Calculated properties

[r²SCAN on r²SCAN+rVV10 geometries] bare In0.5Ga0.5As(110), O atom (bonded to H and C; donating an H bond to O) of intact adsorbed acetylacetone (enol), coverage 0.69 per nm² (remark: the alloy is an ordered stand-in): ground-state Bader charge of O = -1.23 e
[DFT (r2SCAN)] cubic scandium(III) oxide (#206), zirconium substituting for scandium (Zr_Sc), defect charge -1, Sc site with CN = 6, host d(Sc–O) = 2.08–2.16 Å: q_Bader(O) averaged over 3 atoms 2.1 Å from the defect center = -1.38 e, q_Bader(O) averaged over 2 atoms 2.2 Å from the defect center = -1.39 e, O Bader charge (one atom, 2.4 Å from the defect center) = -1.39 e, Sc Bader charge (one atom, 3.2 Å from the defect center) = 2.06 e, q_Bader(Sc) averaged over 3 atoms 3.3 Å from the defect center = 2.06 e, Sc Bader charge averaged over 3 atoms of the type with the lower signed value among 2 types 3.4 Å from the defect center = 1.94 e
[DFT (r2SCAN)] β-gallia, germanium substituting for gallium adjacent to a hydrogen interstitial defect (Ge_Ga–H_i), charge 0, on the Ga site with 4 O at 1.84 to 1.87 Å, atom: O with 1 Ge at 1.85 Å and 2 Ga at 1.87 to 2.03 Å, 1.9 Å from the defect: ground-state Bader charge of O = -1.29 e, defect-induced change in the Bader charge on oxygen = 0.01 e
[r²SCAN on r²SCAN+rVV10 geometries] hydroxylated monoclinic ZrO2(001), with 7.5 bridging OH per nm², surface O atom (bonded to H and 2 Zr, and to Hf of the adsorbate; level with the adsorbate-free surface's top heavy atom) beside the adsorbed product of the step O-H* + Hf(NMe2)4 → O-Hf(NMe2)3* + HNMe2, coverage 0.93 per nm² (remark: the product may have lower forms): ground-state Bader charge of O = -1.34 e, final-state Bader charge of O, including the core-hole charge = -0.85 e
[DFT (r2SCAN)] monoclinic hafnium dioxide (#14), magnesium substituting for hafnium adjacent to niobium substituting for hafnium (Mg_Hf–Nb_Hf), in the q = -1 charge state: O Bader charge (one atom, 1.2 Å from the defect center) = -1.25 e, O Bader charge (one atom, 1.3 Å from the defect center) = -1.20 e, O Bader charge (one atom, 2.4 Å from the defect center) = -1.23 e, O Bader charge (one atom, 2.5 Å from the defect center) = -1.32 e, q_Bader(O) averaged over 2 atoms 2.7 Å from the defect center = -1.35 e, q_Bader(O) averaged over 2 atoms 3.1 Å from the defect center = -1.35 e
[DFT (r2SCAN)] corundum (aluminium oxide), fluorine substituting for oxygen adjacent to yttrium substituting for aluminum (F_O–Y_Al), in the q = +1 charge state: O Bader charge (one atom, 2.1 Å from the defect center) = -1.60 e, q_Bader(O) averaged over 3 atoms 2.2 Å from the defect center = -1.61 e, Al Bader charge (one atom, 2.3 Å from the defect center) = 2.51 e, Al Bader charge (one atom, 2.4 Å from the defect center) = 2.51 e, O Bader charge (one atom, 2.7 Å from the defect center) = -1.67 e, Al Bader charge (one atom, 2.8 Å from the defect center) = 2.51 e
[DFT (r2SCAN)] cubic Y2O3 (Ia-3), F on O's site next to F on O's site, charge 0: O Bader charge (one atom, 5.5 Å from the defect center) = -1.46 e
[DFT (r2SCAN)] wurtzite beryllia, boron substituting for beryllium (B_Be), charge -1, atom: O with 1 B at 1.53 Å and 3 Be at 1.62 to 1.81 Å, 1.5 Å from the defect: ground-state Bader charge of O = -1.68 e, defect-induced change in the Bader charge on oxygen = 0.04 e
[r²SCAN on r²SCAN+rVV10 geometries] α-cristobalite SiO2(101) slab with single (Q3) silanols at a coverage of 4.9 nm⁻², surface O atom (bonded to Si, and to Sb of the adsorbate; 0.4 Å below the adsorbate-free surface's top heavy atom) beside the adsorbed product of the step O-SbCl2* + Sb(SiMe3)3 → O-SbCl(Sb(SiMe3)2)* + SiMe3Cl (earlier: SbCl3 binds at O-H and loses Cl as HCl), adsorbed at a surface density of 0.61 × 10¹⁴ per cm² (remark: the product may have lower forms): ground-state Bader charge of O = -1.48 e
[DFT (r2SCAN)] HfZrO4 (hafnium zirconate) (#7), strontium substituting for hafnium adjacent to titanium substituting for hafnium (Sr_Hf–Ti_Hf), ferroelectric orthorhombic phase with alternating (001) planes of Hf and Zr, q = -2: O Bader charge (one atom, 3.2 Å from the defect center) = -1.29 e, Zr Bader charge (one atom, 3.4 Å from the defect center) = 2.64 e, O Bader charge (one atom, 3.7 Å from the defect center) = -1.32 e, O Bader charge (one atom, 3.8 Å from the defect center) = -1.34 e, O Bader charge (one atom, 3.9 Å from the defect center) = -1.32 e, O Bader charge (one atom, 4.0 Å from the defect center) = -1.33 e
[DFT (r2SCAN)] HfSiO4 (hafnium orthosilicate) (#141), boron substituting for silicon adjacent to a hydrogen interstitial defect (B_Si–H_i), in the q = 0 charge state: q_Bader(O) averaged over 2 atoms 3.8 Å from the defect center = -1.48 e, O Bader charge (one atom, 4.0 Å from the defect center) = -1.48 e, O Bader charge (one atom, 5.0 Å from the defect center) = -1.48 e
[DFT (r2SCAN)] NbSi2 (niobium disilicide) (#180), oxygen interstitial migration, at the highest-energy saddle point for 3D diffusion, O coordinated by 2 Si and 1 Nb: partial charge on oxygen from Bader analysis = -1.69 e, volume of the O atom's Bader basin = 9.5 Å^3
[r²SCAN on r²SCAN+rVV10 geometries] a-InGaZnO4 with OH coverage of 6.9 nm⁻², surface O atom (bonded to Ga, and to Si of the adsorbate; 0.4 Å below the adsorbate-free surface's top heavy atom; one of 2 alike) beside the adsorbed product of the step O-H* + O-SiCl3* → (O)2SiCl2* + HCl (earlier: SiCl4 binds at O-H and loses Cl as HCl), adsorbed at a surface density of 0.86 × 10¹⁴ per cm² (remark: one small patch, and a learned potential made the glass; the surface is metastable, as it has a lower form; the product may have lower forms): ground-state Bader charge of O = -1.48 e, final-state Bader charge of O, including the core-hole charge = -0.84 e, full span of initial-state O 1s XPS shifts within the set of like atoms (highest − lowest) = 0.11 eV
[DFT (r2SCAN)] ZrSiO4 (I41/amd), N on O's site next to a vacancy of O, charge -1, atom: O with 1 Si at 1.64 Å and 2 Zr at 2.10 to 2.31 Å, 2.5 Å from the defect: ground-state Bader charge of O = -1.47 e, defect-induced change in the Bader charge on oxygen = 0.01 e
[r²SCAN on r²SCAN+rVV10 geometries] bare rutile TiO2(110), O atom (in CH3O; bonded to C, and to Ti of the surface) of the adsorbed product of the step MeOH → OMe* + H* (MeOH dissociates at a bond to H), coverage 0.87 per nm² (remark: the product may have lower forms): ground-state Bader charge of O = -1.09 e, final-state Bader charge of O, including the core-hole charge = -0.68 e, gain in QTAIM electron population of the adsorbate due to the core hole (exaggerates the charge transfer) = 0.42
[r²SCAN on r²SCAN+rVV10 geometries] Ge(100)-(2×1) with every dimer capped by one OH and one H, the OH groups aligned on one side of the row, O atom (in O2; bonded to O, and to Ge of the surface; one of 2 alike) of reacted O2 (inserted into a surface Ge-Ge bond), adsorbed at a surface density of 0.78 × 10¹⁴ per cm² (remark: other products may be lower): ground-state Bader charge of O = -0.62 e, full span of initial-state O 1s XPS shifts within the set of like atoms (highest − lowest) = 0.11 eV
[r²SCAN on r²SCAN+rVV10 geometries] clean TiN(100) surface, O atom (in C3H7O; bonded to C, and to Ti of the surface) of the adsorbed product of the step Ti(OiPr)4 → Ti(OiPr)3* + OiPr*, adsorbed at a surface density of 0.86 × 10¹⁴ per cm² (remark: not fully relaxed in its magnetic state; the product may have lower forms): ground-state Bader charge of O = -1.21 e
[DFT (r2SCAN)] Ti3SiC2 (P63/mmc), O trapped at a vacancy of Ti, the lowest of the inequivalent Ti sites, O next to 3 Ti, one Si atom moved from its own site to a site of Ti: partial charge on oxygen from Bader analysis = -1.22 e, volume of the O atom's Bader basin = 12.4 Å^3
[DFT (r2SCAN)] ZnO (zinc(II) oxide), silver substituting for zinc adjacent to aluminum substituting for zinc (Ag_Zn–Al_Zn), in the q = 0 charge state: O Bader charge (one atom, 3.7 Å from the defect center) = -1.23 e, Zn Bader charge (one atom, 4.2 Å from the defect center) = 1.27 e, q_Bader(Zn) averaged over 5 atoms 4.3 Å from the defect center = 1.27 e, Zn Bader charge (one atom, 4.9 Å from the defect center) = 1.27 e
[r²SCAN on r²SCAN+rVV10 geometries] bare hexagonal La2O3(0001), surface O atom (bonded to 4 La; 0.7 Å below the adsorbate-free surface's top heavy atom) beside intact adsorbed hexafluoroacetylacetone (enol), coverage 0.83 per nm²: ground-state Bader charge of O = -1.35 e
[DFT (r2SCAN)] tetragonal stannous oxide, yttrium substituting for tin adjacent to a missing tin atom (Y_Sn–V_Sn), in the q = -1 charge state: O Bader charge (one atom, 0.7 Å from the defect center) = -1.35 e, Sn Bader charge (one atom, 2.2 Å from the defect center) = 1.35 e, Sn Bader charge (one atom, 2.6 Å from the defect center) = 1.30 e, O Bader charge (one atom, 2.7 Å from the defect center) = -1.29 e, O Bader charge (one atom, 3.2 Å from the defect center) = -1.31 e, O Bader charge (one atom, 3.3 Å from the defect center) = -1.32 e
[r²SCAN on r²SCAN+rVV10 geometries] bare Al(111) slab, O atom (in C5O5W; bonded to C; one of 5 alike) of the adsorbed product of the step W(CO)6 → W(CO)5* + CO*, adsorbed at a surface density of 0.91 × 10¹⁴ per cm² (remark: the product may have lower forms): ground-state Bader charge of O = -1.16 e, final-state Bader charge of O, including the core-hole charge = -0.74 e, gain in QTAIM electron population of the adsorbate due to the core hole (exaggerates the charge transfer) = 0.88, full span of initial-state O 1s XPS shifts within the set of like atoms (highest − lowest) = 0.12 eV
[r²SCAN on r²SCAN+rVV10 geometries] pristine CoSi2(111) terminated by a complete Si–Co–Si triple layer, O atom (bonded to Ru, and to Si of the surface; one of 4 alike) of intact adsorbed RuO4, adsorbed at a surface density of 0.91 × 10¹⁴ per cm² (remark: partly dissociated, with a bond stretched by over 18%; may be in another magnetic state; at best metastable, as a reacted form is lower; a bond of the surface opens): ground-state Bader charge of O = -1.26 e, final-state Bader charge of O, including the core-hole charge = -0.83 e, gain in QTAIM electron population of the adsorbate due to the core hole (exaggerates the charge transfer) = 0.67, full span of initial-state O 1s XPS shifts within the set of like atoms (highest − lowest) = 0.12 eV
[r²SCAN on r²SCAN+rVV10 geometries] bare C54-TiSi2(001), O atom (in C6O5W; bonded to C; O-C 1.14 Å) of reacted W(CO)6 (split into C6O5W (on Si and Ti) and O (on Si and Ti)), coverage 0.64 per nm² (remark: the thin slab distorts; the surface is metastable, as it has a lower form; other products may be lower): ground-state Bader charge of O = -1.15 e, final-state Bader charge of O, including the core-hole charge = -0.74 e, gain in QTAIM electron population of the adsorbate due to the core hole (exaggerates the charge transfer) = 0.82
[r²SCAN on r²SCAN+rVV10 geometries] F-covered AlN(0001) (3 F per 4 topmost Al), O atom (bonded to H and C, and to Al of the surface; donating an H bond to F) of intact adsorbed EtOH, adsorbed at a surface density of 1.00 × 10¹⁴ per cm² (remark: the slab has an unscreened polarization field; a bond of the surface opens): ground-state Bader charge of O = -1.35 e, final-state Bader charge of O, including the core-hole charge = -0.85 e, gain in QTAIM electron population of the adsorbate due to the core hole (exaggerates the charge transfer) = 0.15
[r²SCAN (VASP)] SiC (P63mc), O on Si's site at the single Shockley stacking fault (3,1) on (0001), 4H polytype, Zhdanov numbers counted towards the Si face, charge 0: net atomic charge of O from Bader analysis, site nearest the fault plane = -0.7 e, minimum O–C separation for the site nearest the fault plane = 1.607 Å, O off-site displacement (site nearest the fault plane) = 0.38 Å, QTAIM charge of O at a site remote from the fault = -0.7 e, smallest oxygen–carbon separation well away from the fault = 1.610 Å, O off-site displacement (far from the fault plane) = 0.38 Å
[DFT (r2SCAN)] bixbyite indium sesquioxide, aluminum substituting for indium adjacent to tungsten substituting for indium (Al_In–W_In), charge +3, on the In site with 6 O at 2.13 to 2.23 Å, atom: O with 1 Al at 2.00 Å, 1 W at 2.09 Å, 2 In at 2.33 to 2.40 Å and 1 O at 2.55 Å, 2.0 Å from the defect: ground-state Bader charge of O = -1.35 e, defect-induced change in the Bader charge on oxygen = -0.06 e
[DFT (r2SCAN)] MgO (Fm-3m), B on Mg's site next to Sc on Mg's site, charge 0: O Bader charge (one atom, 1.8 Å from the defect center) = -1.53 e, O Bader charge (one atom, 2.0 Å from the defect center) = -1.55 e, O Bader charge (one atom, 2.3 Å from the defect center) = -1.71 e, Mg Bader charge (one atom, 2.3 Å from the defect center) = 1.66 e, O Bader charge (one atom, 2.4 Å from the defect center) = -1.61 e, Mg Bader charge (one atom, 2.4 Å from the defect center) = 1.67 e
[r²SCAN on r²SCAN+rVV10 geometries] β-Si3N4(10-10) surface with 4.5 NH2 and 4.5 NH groups per nm², O atom (bonded to N and Si of the surface) of adsorbed atomic O, adsorbed at a surface density of 0.76 × 10¹⁴ per cm² (remark: at best metastable, as a reacted form is lower; a bond of the surface opens; less sure, as electrons probably drifted into a level that the hole pulls down): final-state Bader charge of O, including the core-hole charge = -0.60 e, gain in QTAIM electron population of the adsorbate due to the core hole (exaggerates the charge transfer) = 0.59
[r²SCAN on r²SCAN+rVV10 geometries] bare Mo(110) slab, O atom (bonded to C and Si) of intact adsorbed (3-aminopropyl)triethoxysilane, adsorbed at a surface density of 0.65 × 10¹⁴ per cm² (remark: the hole is probably overscreened in this small cell; a charge-transfer final state, so the main line may lie higher): final-state Bader charge of O, including the core-hole charge = -0.80 e, gain in QTAIM electron population of the adsorbate due to the core hole (exaggerates the charge transfer) = 0.52
[DFT (r2SCAN)] a-HfO2 between two Ti3AlC(001) contacts, O atom (bonded to 3 Hf at 2.03 to 2.27 Å and 1 La at 2.28 Å; bonded to the added La; 3.4 Å into the amorphous HfO2 from the electrode's outer plane) at La on Hf's site (2.7 Å into the amorphous HfO2 from the electrode's outer plane) in a stack (remark: one small model of the interface; the stack's own moments are left out): ground-state Bader charge of O = -1.35 e, electron gain on the core-hole atom in bands within about 1 eV of the Fermi level = 0.00
[r²SCAN on r²SCAN+rVV10 geometries] bare Ta(110), O atom (in CO; bonded to C, and to 3 Ta of the surface) of reacted CO2 (split into CO (on Ta) and O (on Ta)), coverage 0.81 per nm² (remark: other products may be lower): ground-state Bader charge of O = -1.24 e, final-state Bader charge of O, including the core-hole charge = -0.80 e, gain in QTAIM electron population of the adsorbate due to the core hole (exaggerates the charge transfer) = 0.72